We ran RPBE//rev-vdW-DF2 on the reaction SiH2Cl2* → SiH2Cl* + Cl* on Si-terminated NiSi2(111) precovered with 8.7 Cl per nm² (1.15 nm² cell) (remark: the barrier may be too high, as the path starts above the reactants' lowest state; the surface itself rearranges; the layer rearranges into a higher form than its reference, and a lower one may exist) and found that its energy of the transition state relative to the gas-phase reactant is 4.68 eV.

When the reaction MoCp(CO)2(NO)* → MoCp(CO)2* + NO* on Mo(321) precovered with 10.8 H per nm² (simulation cell of 1.67 nm² in the surface plane) is calculated with optB88-vdW//rev-vdW-DF2 (remark: the same calculation in rev-vdW-DF2 missed its lab check on clean surfaces' barriers; a lower path, on which other bonds change too, may exist), the energy of the transition state relative to the gas-phase reactant is -3.51 eV.

When CH$_{3}$CH(CH$_{3}$)OH* → CH$_{3}$CH(CH$_{3}$)O* + H* on acac-precovered Rh(111) (1.9 acac/nm²) (1.57 nm² cell, acac: acetylacetonate) is calculated with rev-vdW-DF2 (remark: this method missed its lab check on clean surfaces' barriers; the barrier may be too high, as the path starts above the reactants' lowest state; any barrier to entering the layer is left out), the energy of the transition state relative to the gas-phase reactant is 0.02 eV.

We ran RPBE//rev-vdW-DF2 on the reaction Si2Cl6* → SiCl2SiCl3* + Cl* on Si-terminated IrSi(011) (axes b < a < c) precovered with 7.6 Cl per nm² (simulation cell of 1.57 nm² in the surface plane) (remark: the layer rearranges into a higher form than its reference, and a lower one may exist) and found that its energy of the transition state relative to the gas-phase reactant is 4.77 eV and its energy of the transition state less that on the clean surface, both relative to the gas is 3.26 eV.

When the reaction AlCpCl2* → AlCl2* + (Cp)* on Al-terminated NiAl(100) is calculated with rev-vdW-DF2 (remark: this method missed its lab check), the energy of the transition state relative to the gas-phase reactant is -3.16 eV.

When the reaction Cu(P(CH3)3)(Cp)* → Cu(Cp)* + P(CH3)3* on Al/Cu-terminated θ-CuAl2(101) is calculated with rev-vdW-DF2 (remark: this method missed its lab check), the energy of the transition state relative to the gas-phase reactant is -1.15 eV.

When the reaction H2O2* → OOH* + H* on Ir(111) precovered with 2.5 Me-amd per nm² (1.61 nm² cell, Me-amd: N,N'-dimethylacetamidinate) is calculated with RPBE//rev-vdW-DF2 (remark: any barrier to entering the layer is left out), the energy of the transition state relative to the gas-phase reactant is 0.27 eV.

We ran RPBE//rev-vdW-DF2 on the reaction Ru(C6H6)(chd)* → Ru(cyclo[CH2CHCHCHCHCH])(C6H6)* + H* on Ru(10-15) precovered with 5.9 NH per nm² (1.69 nm² cell, chd: 1,3-cyclohexadiene) (remark: the barrier may be far too high, as the path may not begin at the reactant's lowest pose; the layer rearranges into a higher form than its reference, and a lower one may exist; the search may have missed a lower arrangement of the layer; DFT didn't follow the whole path) and found that its energy of the transition state relative to the gas-phase reactant is 1.97 eV.

We ran rev-vdW-DF2 on the surface reaction SiH$_{2}$I$_{2}$* → SiH$_{2}$I* + I* over CoSi(100) (Co/Si termination) at an acac coverage of 2.6 per nm² (1.56 nm² cell, acac: acetylacetonate) (remark: this method missed its lab check on clean surfaces' barriers) and found that its energy of the transition state relative to the gas-phase reactant is -0.85 eV.

When Si$_{2}$H$_{6}$* → SiH$_{3}$SiH$_{2}$* + H* on F-precovered, Si-terminated tetragonal MoSi$_{2}$(112) (16.9 F/nm²) (simulation cell of 1.24 nm² in the surface plane) is calculated with rev-vdW-DF2 (remark: this method missed its lab check on clean surfaces' barriers; the layer has a lower arrangement that the search missed; the surface itself rearranges; the layer rearranges into a higher form than its reference, and a lower one may exist; may include a further rebuilding of the surface), the energy of the transition state relative to the gas-phase reactant is 0.99 eV and the energy of the transition state less that on the clean surface, both relative to the gas is 0.96 eV.

We ran RPBE//rev-vdW-DF2 on the transfer of one fluorine atom from RhF$_{6}$* to the surface, leaving RhF$_{5}$*, on Al/Rh-terminated RhAl(110) at an initial coverage of 15.8 Al* per nm² (simulation cell of 1.01 nm² in the surface plane) (remark: the surface itself rearranges; only an estimate, as no saddle converged; a reactant or product has no intact minimum) and found that its energy of the transition state relative to the gas-phase reactant is -8.08 eV.

When the decomposition of SiH$_{3}$Cl* to SiH$_{3}$* + Cl* over silicon-terminated Mo$_{3}$Si(110) with preadsorbed bromine (7.4 atoms/nm²) (simulation cell of 1.35 nm² in the surface plane) is calculated with RPBE//rev-vdW-DF2 (remark: the layer rearranges into a higher form than its reference, and a lower one may exist), the energy of the transition state relative to the gas-phase reactant is 2.40 eV.

When the reaction Ni(CH2CHCH2)(Cp)* → Ni(CH2CCH2)(Cp)* + H* on Ni-terminated δ-Ni2Si(100) (axes b < a < c) precovered with 22.9 Ni per nm² (simulation cell of 1.05 nm² in the surface plane) is calculated with r²SCAN+rVV10//rev-vdW-DF2 (remark: the same calculation in rev-vdW-DF2 missed its lab check on clean surfaces' barriers; may include the slab's own magnetism; the program warned about an electronic state), the energy of the transition state relative to the gas-phase reactant is -3.01 eV and the energy of the transition state less that on the clean surface, both relative to the gas is -0.96 eV.

We ran RPBE//rev-vdW-DF2 on the surface reaction SiH$_{3}$F_ads → SiH$_{2}$F_ads + H_ads on CoSi$_{2}$(110), Co/Si termination (remark: it probably has a faster way to split; a reactant or product has no intact minimum) and found that its energy of the transition state relative to the gas-phase reactant is 0.56 eV.

When the reaction Ni(CH2CHCH2)(Cp)* → Ni(CH2CHCH2)* + (Cp)* on Ni/Si-terminated NiSi(111) precovered with 4.3 I per nm² (1.16 nm² cell) is calculated with optB88-vdW//rev-vdW-DF2 (remark: the same calculation in rev-vdW-DF2 missed its lab check on clean surfaces' barriers; the layer rearranges into a higher form than its reference, and a lower one may exist; any barrier to entering the layer is left out; DFT didn't follow the whole path), the energy of the transition state relative to the gas-phase reactant is -0.38 eV.

We ran rev-vdW-DF2 on the reaction PtCl2(CO)2* → PtCl(CO)2* + Cl* on Si-terminated PtSi(011) (axes b < a < c) precovered with 15.8 Si per nm² (1.58 nm² cell) (remark: this method missed its lab check on clean surfaces' barriers; the barrier may be too high, as the path starts above the reactants' lowest state; the saddle has no imaginary mode on a rigid slab; the search may have missed a lower arrangement of the layer; the saddle is mainly another motion than the bond's breaking) and found that its energy of the transition state relative to the gas-phase reactant is -1.10 eV.